Computed values

## HfIrAl (space group P-62m)
r²SCAN results
bare plasma frequency ωpl: 3.72 eV
Fermi-surface rms average of vF: 4.61 ×10⁵ m/s
ρ0 × λ: 18.3 ×10⁻¹⁶ Ω m²
smallest intraband plasma frequency: 2.57 eV
ωp,max: 5.31 eV
ρλ product along the best axis: 9.82 ×10⁻¹⁶ Ω m²